Formula, Symmetry, System, Theory, Remark, Result
"free-standing Al2O3(100) (θ parent phase, C2/m, thickness of 8 cation layers)", -, "indexed on a 11.8 × 2.9 × 5.6 Å cell, bare", one-shot HSE06 on r2SCAN+rVV10 orbitals and geometries, this method missed its lab check; the k-mesh can miss a band edge, "ionisation energy (from the bulk band edge, mean of both faces) 7.87 eV"
4H-silicon carbide, -, "interstitial O atom paired with an interstitial O atom, 4H polytype, charge +1, spin 1/2, about Cs symmetry, nucleus: Si with 2 O at 1.58 to 1.70 Å and 2 C at 1.78 Å, 2.61 Å from the atom with the most spin", HSE06, this charge is never the stable one; the isotropic part lacks core polarization, isotropic ²⁹Si hyperfine coupling a -18.9 MHz; axial ²⁹Si hyperfine coupling b (A∥ = a + 2b) -5.23 MHz
isolated F⁰–Nb⁰ atom pair, -, "lowest electronic state found, relative to the separate atoms", scalar-relativistic PBE0, not checked against measurements, interaction energy (0.2 Å apart) 7071.0 eV; interaction energy (0.25 Å apart) 4432.5 eV; interaction energy (0.3 Å apart) 2893.8 eV; interaction energy (0.35 Å apart) 1965.7 eV; interaction energy (0.4 Å apart) 1387.0 eV; interaction energy (0.45 Å apart) 1011.0 eV
methylated amorphous SiO2 with 2.8 Si-CH3/nm² and 1.4 OH/nm² (model of SiOCH), -, "bis(cyclopentadienyl)ruthenium adsorbed on a full inhibitor layer of bis(dimethylamino)dimethylsilane (bound by SiMe2(NMe2)2 + H* → SiC4H12N* + C2H7N; 0.7 per nm²), 1.45 nm² cell, gas at 10 Pa", transition-state theory on r2SCAN+rVV10, not checked against measurements; one patch of a glass that a learned potential made; the slab may have a lower form; with estimated vibrations, "log10 of the equilibrium fractional coverage by the intact molecule, ignoring reactions (250 °C) -7.2"
clean (110) surface of NiAl, -, "surface Al atom (bonded to 6 Ni and 4 Al, and to Cl of the adsorbate; 0.1 Å above the adsorbate-free surface's top heavy atom; one of 4 alike) beside intact adsorbed TaCl5, coverage 1.08 per nm²", PBEsol ΔSCF on r2SCAN+rVV10 geometries, "its lab check passed, but had no case like this; its calibration, in a metal, may not carry over", "core-level Al 2p3/2 binding energy (from the Fermi level, calibrated to one measured line) 72.87 eV"
C, Fd-3m, "Bi on C's site, with the pure elements as reservoirs", rev-vdW-DF2 with HSE06 band edges, not converged with the cell's size; not checked against measurements, formation energy with Fermi level in mid gap 18.67 eV; most stable charge with Fermi level in mid gap 1 e
an isolated pair of neutral Li and Ba atoms, -, "lowest electronic state found, spin-unrestricted", scalar-relativistic CCSD(T), unlike r2SCAN's, net number of unpaired spins (0.1 Å apart) 1; net number of unpaired spins (0.4 Å apart) 1; net number of unpaired spins (2.2 Å apart) 1; net number of unpaired spins (2.4 Å apart) 1
"amorphous Si3N4 substrate (NH2 density 4.3/nm², NH density 4.3/nm²) after HF-eliminating chemisorption of the WF6 precursor on N-H* to give N-WF5*", -, "H2 adsorbed, 1.16 nm² cell, gas at 10 Pa", transition-state theory on optB88-vdW//r2SCAN+rVV10, not checked against measurements; one patch of a glass that a learned potential made; the precursor's own reaction is doubtful; the slab has a lower form, "log10 of the equilibrium fractional coverage by the intact molecule, ignoring reactions (250 °C) -7.5"